Formula & Symmetry & Case & Method & Result \\
\hline
ZnCu$_2$SiO$_4$ & C2/m & - & HSE06 & volume 10.4 A^3/atom \\
Hf$_3$C$_2$N & P$\bar{3}$m1 & neutral N-on-C antisite defect, 54-atom cell, chemical potentials of the pure elements & r²SCAN & E$_f$ -1.61 eV \\